{"compound": "non-crystalline Al₂SiO₅", "system": "reaction Si-O + H2 → Si-H + H-O of one molecule with one Si-O bond, single typical site, bond length 1.62 Å, target Si coordination: 5 O, leaving O coordination: 1 Si and 2 Al, angles to the bond at O: 93°, 132°", "method": "PBE0-D3(BJ) on r²SCAN+rVV10 geometries", "remark": "the same calculation in r2SCAN+rVV10 missed its lab check on reaction energies; a learned potential made the glass; other bonds change too; the search is unsure in glasses with a metal; the attacked bond doesn't fully break", "reaction energy (from the free gas and the empty glass, negative if favourable) [eV]": 1.49}